formula, system, theory, IAO charge on In [e], "mean intrinsic atomic orbital charge per 1,2,4-triazole ligand [e]", mean IAO charge of the aqua ligands [e], OH ligand charge (IAO) [e], max q_IAO(H) [e]
[In(C2H3N3)2(OH)(H2O)3]²⁺ in aqueous solution, "octahedral, singlet, ligand bound by 2 ring N, protonated at ring N ×2; ligand, in any protonation state: 1,2,4-triazole", ωB97M-V/SMD//B3LYP-D4 with no outer waters, 1.56, 0.33, 0.14, -0.62, 0.440